a learned potential, in random cells that it relaxed and DFT didn't predicts that cubic Ti₄MoNi₃ (#229) (pair: Mo Ni) has an E_ord (MLIP energies, cells relaxed with the MLIP and not DFT) of 8 meV/atom.